Computed values

At the r2SCAN+rVV10 level, a freestanding (010)-oriented Hf0.5Zr0.5O2 thin film 6 cation layers thick, cut from the ferroelectric orthorhombic Pca2_1 phase (each surface takes up 1 O as peroxide per 27 Å² cell, polar direction c, Hf and Zr ordered in alternate layers) (remark: not checked against measurements) shows a longitudinal surface stress along the 5.06 Å edge of the surface cell (negative if compressive) of 3.58 N/m, a surface stress σs perpendicular to the 5.06 Å cell vector (negative if compressive) of 3.90 N/m and a magnitude of the surface shear stress along the 5.06 Å cell edge of 0.05 N/m.